Simulation summary

When the (101) surface plane of ThCr2Si2-type As2BaRu2 (film thickness 7.8 Å) is calculated with PBEsol, the surface energy is 1.45 J/m2.
When the (10-10) surface plane of MoNi5 (space group P-62m, hexagonal) (film thickness 15.1 Å) is calculated with mBEEF, the calculated band gap is 0.00 eV.